amorphous InGaZnO4, O atom (bonded to 1 In and 3 Zn; 2.73 Å from the defect) at interstitial H (charge +1; as a hydroxyl; nearest metals Zn at 2.4 Å, Zn at 2.5 Å, Zn at 2.6 Å, In at 2.7 Å and Zn at 2.9 Å) | HSE06 on r2SCAN geometries (remark: such values missed their lab check; a learned potential made the glass; includes a lasting rearrangement of the glass) | quadrupole coupling C_Q of ¹⁷O: -2.65 MHz